Computed values

When trigonal Ge₂Mg₃O₈Zn (space group P3̄m1) is calculated with PBEsol, the static refractive index n(0) averaged over directions is 1.869 and the birefringence (n_e − n_o) is 0.010.
When tetragonal ordered Rb₁.₅K₀.₅Se (space group P4̄m2) is calculated with PBEsol, the static refractive index n(0) averaged over directions is 1.844.
We ran PBEsol on monoclinic Ge₂LuO₇Y (space group C2) and found that its static refractive index n(0) averaged over directions is 1.897.
When Ba2ScTaO6 (space group P4/mmm) is calculated with PBEsol, the static refractive index n(0) averaged over directions is 2.252 and the birefringence (n_e − n_o) is 0.022.
When tetragonal ordered Ca₀.₂₅Sr₀.₇₅S (space group P4/mmm) is calculated with PBEsol, the static refractive index n(0) averaged over directions is 2.221 and the birefringence (n_e − n_o) is 0.002.
We ran PBEsol on tetragonal CdCsLiSe₂ (space group I4̄m2) and found that its static refractive index n(0) averaged over directions is 2.318.
When rhombohedral La₂O₆SrTi (space group R3̄) is calculated with PBEsol, the static refractive index n(0) averaged over directions is 2.250 and the birefringence (n_e − n_o) is -0.021.
We ran PBEsol on tetragonal ordered Hf₀.₅Zr₀.₅O₂ (space group P4̄m2) (pressurized to 2.5 GPa) and found that its static refractive index n(0) averaged over directions is 2.319 and its birefringence (n_e − n_o) is -0.106.